## MgCdGe<sub>2</sub>Bi<sub>3</sub>As (P1)
r2SCAN results
remark: doubtful: it includes the strain energy of another functional's geometry
formation energy referenced to the I-4 phases of MgCdGe<sub>2</sub>As<sub>4</sub> and MgCdGe<sub>2</sub>Bi<sub>4</sub>: 13.88 meV/atom

## MgCdGe<sub>2</sub>Bi<sub>2</sub>As<sub>2</sub> (C2)
optB88-vdW results
remark: doubtful: it includes the strain energy of another functional's geometry
formation energy referenced to the I-4 phases of MgCdGe<sub>2</sub>As<sub>4</sub> and MgCdGe<sub>2</sub>Bi<sub>4</sub>: 28.40 meV/atom